Within HSE06, lead replacing arsenic in Nb3AsTe3 [P6_3/m, #176] (1 of 6 replaced) is found to have a near-Fermi-level density of states (DOS, window half-width ≈ 0.4 eV) of 0.309 states/eV per atom.